Simulation summary

aminated monoclinic HfO2(001), with 3.8 bridging NH2 and 3.8 bridging OH per nm², surface Hf atom (bonded to 5 O, and to O of the adsorbate; 1.4 Å below the adsorbate-free surface's top heavy atom) beside reacted W(CO)6 (turned into C6H2NO6W (with NH2 from the slab, on Hf)), coverage 0.95 per nm² / r2SCAN ΔSCF on r2SCAN+rVV10 geometries (remark: its lab check passed, but had no case like this; the surface is metastable, as it has a lower form; its calibration, in a metal, may not carry over; other products may be lower; less sure for a transition metal in a compound) / core-level Hf 4f7/2 binding energy (from the vacuum level of the adsorbate-free surface, calibrated to one measured line): 20.73 eV